DFT results

| compound | space group | system | theory | remark | result | lab value |
|---|---|---|---|---|---|---|
| (100) MoNb surface | Cmmm | 6.5 Å film | SevenNet-l3i5 (machine-learned potential) | - | surface energy 2.46 J/m2 | - |
| ZrCl3 | P63/mcm | Zr-site Ti (TiZr), 16.7% Ti | PBE+D3(BJ) | - | spin polarisation near the Fermi level 36.73 % | - |
| NaTaN2 | R-3m | neutral Na vacancy, 28-atom cell | DFT (PBEsol) | - | calculated widest gap near the Fermi level 1.436 eV; calculated gap between filled and empty levels 0.000 eV | - |
| SiC | P63/mmc | neutral Si-on-C antisite defect (SiC), 36-atom cell | revPBE | - | density of states within about 0.4 eV of the Fermi level 0.116 states/eV per atom | - |
| (10-11) Mo2WNb2 surface | R-3m | 11.3 Å film | DFT (LDA) | doubtful: it includes the strain energy of another functional's geometry | surface energy 3.59 J/m2 | - |
| (11-20) ZnGaInO4 surface | R3m | 6.7 Å film | r²SCAN+rVV10 | - | ionization energy 6.54 eV | - |
| CoScLiH5 | P4/nmm | neutral vacancy on the H sublattice (VH) (3-fold site), 32-atom cell, from the pure elements | PET-OMat-S (machine-learned potential) | - | formation energy 0.45 eV | - |
| PdP2 | C2/c | - | DFT (PBE) | - | calculated widest gap near the Fermi level 0.303 eV; calculated gap between filled and empty levels 0.303 eV | band gap = 0.65 eV |
| (010) MoHfO5 surface | Cm | 9.6 Å film | HSE06@PBE | doubtful: the cells may differ in a second way, such as a distortion that only some of them made, so their differences needn't come from the stated change | calculated band gap 3.27 eV | - |
| (001) Sn2ZnO5 surface | Cmcm | 15.6 Å film | PBEsol+U | doubtful: it includes the strain energy of another functional's geometry | surface energy 1.73 J/m2 | - |
| OsK2Br6 | Fm-3m | Br-site Cl (ClBr), 1 in 24 | DFT (r2SCAN) | doubtful: the result may have an error that comes from the set-up or the analysis | density of states within about 0.4 eV of the Fermi level 0.312 states/eV per atom | - |
| Ge2Si | P3m1 | neutral vacancy on the Ge sublattice (VGe) (site 7 of 8), 48-atom cell | DFT (LDA) | - | largest spin moment on one atom 0.000 μB | - |